Simulation summary

[PBEsol+D3(BJ)] In3GaS3Se3 (R3): cell volume per atom = 21.9 A^3/atom
[PBEsol+D3(BJ)] Mg3Zn2S2SeTe2 (Cm): cell volume per atom = 25.0 A^3/atom
[PET-OMAD-S (machine-learned potential)] Rh2CuAl3 (P4/mmm): cell volume per atom = 13.0 A^3/atom
[SevenNet-0 (machine-learned potential)] CaRh3GaGe (P-6m2): cell volume per atom = 17.7 A^3/atom
[PET-MAD-S 1.6 (machine-learned potential)] NaMg2AlTe4 (I-42m): cell volume per atom = 34.0 A^3/atom
[HSE] Pb4GeSn3 (Cmm2), +3.6% uniaxial strain along [001]: cell volume per atom = 37.1 A^3/atom
[GGA-PBEsol] Ti3Ir2ZnGa2Al (Amm2): cell volume per atom = 14.8 A^3/atom
[r²SCAN] Mg3ZnS2Te2 (Pmm2): cell volume per atom = 26.7 A^3/atom